First-principles data

Task: estimate the harmonic transition-state theory on rev-vdW-DF2 result for the reaction SiI3OC(CH3)(CHC(CH3)(O))* → acac* + SiI3* on Ni/Si-terminated NiSi(010) (axes b < a < c) (acac: acetylacetonate) (remark: this method missed its lab check on barriers; it probably has a faster way to split; only an estimate, as no saddle converged).
Answer: log10 of the reaction probability per incident gas molecule at 300 °C 0.0

Task: estimate the rev-vdW-DF2 result for the reaction ZrBr4* + Al* → ZrBr3* + AlBr* on Al-terminated D023-ZrAl3(110) (remark: the saddle is only one stage's, and another may be higher; the barrier may be too low, as DFT didn't follow the whole path; DFT didn't follow the whole path).
Answer: d(Zr–Br) at the transition state for the bond being cleaved 3.49 Å, Br-Al bond length in the transition state (forming bond) 2.36 Å, magnitude of the TS imaginary frequency with the slab atoms held fixed 64 cm⁻¹, q_Bader(ads) at the TS -1.04 e and zero-point energy correction to the forward activation energy -0.01 eV

Task: estimate the r2SCAN result for Sn segregant at the Ti-terminated Ru(0001)/TiN(111) coincidence interface (one impurity atom per 1.01 nm², near-coincidence match of 16:13 surface cells, in-plane rotation 13.9°, misfit accommodated by straining TiN 0.3% and 0.3%) (remark: not checked against measurements; an idealized interface, with no sites tried inside the TiN; the conductor would break within itself first).
Answer: free-surface segregation energy of a solute from a substitutional site in bulk Ru to the TiN fracture surface (negative if bound) -1.71 eV

Task: estimate the transition-state theory on r²SCAN+rVV10 result for a lone Cr adatom on stepped Au(111) at the B step (triangular microfacet) (remark: this method missed its lab check on barriers).
Answer: step-down hop rate per path at 25 °C 910000 s⁻¹, step-down hop rate per path at 100 °C 1.8e+07 s⁻¹, step-down hop rate per path at 250 °C 5.1e+08 s⁻¹ and step-down hop rate per path at 400 °C 3.3e+09 s⁻¹

Q: What does ωB97M-V/SMD//B3LYP-D4 give for the second intermediate in the aqueous cleavage of the Si-N bond of Si(OSiH3)2(NH2)-NHSiH3 (a cluster model of silicon oxynitride) by H2PO4⁻ (3 further explicit waters, etchant at 1 mol/L, associative path; at this point: adduct)?
A: The Wiberg bond index of the Si–N bond to the leaving group is 0.45, the IAO charge on the central Si atom is 1.84 e and the net atomic charge of the leaving N from IAO population analysis is -0.95 e.

Task: estimate the DD-PBE0 on HSE06 geometries result for Mg on B's site next to Si on B's site in h-BN [P63/mmc] (at the measured lattice, charge +1, spin 1/2, about C1 symmetry, nucleus: N with 3 B at 1.43 to 1.45 Å, 2.39 Å from the atom with the most spin).
Answer: a_iso(¹⁴N) 8.59 MHz, axial part b of the ¹⁴N hyperfine interaction (A∥ = a_iso + 2b) 2.67 MHz, ¹⁴N quadrupole coupling constant e²qQ/h 0.22 MHz and N↑ − N↓ in the atom's Voronoi cell 0.043 electrons

Q: What does r²SCAN+rVV10 with HSE06 band edges give for bismuth on the tellurium site (Bi_Te) in zinc-blende CdTe [F-43m, #216] (remark: this method missed its lab check)?
A: The highest stable charge state is 1 e and the lowest thermodynamically stable charge state is -1 e.

Task: estimate the rev-vdW-DF2 result for atomic Cl adsorbed on Ru/Si-terminated CsCl-type RuSi(110) precovered with 7.2 Cl per nm² (simulation cell of 0.97 nm² in the surface plane) (remark: this method missed its lab check on clean surfaces).
Answer: adsorbate binding energy (negative = attractive) -2.68 eV and ΔE_ads relative to the clean surface (positive = weaker adsorption) 0.36 eV